DFT results

Within PBE, Rb3S4Se2U3 in C2/m, No. 12 is found to have a density of 5.97 g/cc, an E_hull (compound itself excluded from the hull) of 28 meV atom⁻¹, a cohesive energy of 4.54 eV/atom and a total density of states (TDOS) at EF of 1.05 per eV per atom.
BeHf3Ir3Si2 in P-62m, No. 189 was studied in r2SCAN, where its density equals 14.34 g/cc, its E_hull (compound itself excluded from the hull) equals -14 meV atom⁻¹, its cohesive energy equals 7.04 eV/atom and its total density of states (TDOS) at EF equals 0.41 per eV per atom.
double perovskite Ba2BiO6Y in Fm-3m, No. 225 was studied in r2SCAN+rVV10, where its density equals 7.04 g/cc, its E_hull (compound itself excluded from the hull) equals 7 meV atom⁻¹ and its cohesive energy equals 5.59 eV/atom.
AcKTe2 in R-3m, No. 166 was studied in PBEsol, where its density equals 5.41 g/cc.
CuPt-ordered GaAs0.5P0.5 was studied in r2SCAN, where its density equals 4.74 g/cc, its E_hull (compound itself excluded from the hull) equals 10 meV atom⁻¹ and its cohesive energy equals 3.46 eV/atom.
Cs2TeI6 in Fm-3m was studied in r2SCAN, where its density equals 4.55 g/cc, its E_hull (compound itself excluded from the hull) equals -83 meV atom⁻¹ and its cohesive energy equals 2.19 eV/atom. Measurements on Cs2TeI6 (Fm-3m) find a density of 4.83 g/cm³ (K2PtCl6 type, calculated from X-ray cell, X-ray powder diffraction).
HgO8Re2 in P-3, No. 147 was studied in r2SCAN+rVV10, where its density equals 6.13 g/cc and its cohesive energy equals 5.06 eV/atom. As measured, HgO8Re2 (phase not stated) has a density of 6.95 g/cm³.
Within r2SCAN, iridium disulphide in Pbcn, No. 60 is found to have a density of 8.50 g/cc, an E_hull (compound itself excluded from the hull) of 109 meV atom⁻¹, a cohesive energy of 4.76 eV/atom and a total density of states (TDOS) at EF of 0.64 per eV per atom. As measured, IrS2 (Pnma) has a density of 8.43 g/cm³ (300 K) and a cohesive energy of 4.77 eV per atom.